First-principles data

| Crystal | Symmetry | Method | Result |
|---|---|---|---|
| La32AsN31 | Pm-3m | DFT (r2SCAN) | ρ 6.77 g/cm3; energy above the convex hull of competing phases 42 meV atom⁻¹; cohesive energy 5.83 eV per atom |
| Ca7Mg4PtO12 | P3m1 | PBE0 | ρ 4.39 g/cm3; energy above the convex hull of competing phases 154 meV atom⁻¹ |